First-principles data

Formula  Space group  Theory  Volume [Å³/atom]
Cd2PbGeAs4  I-4, No. 82  DFT (PBEsol)  27.2
Ag2CuAl2  R3m, No. 160  PET-OMat-S (machine-learned potential)  16.0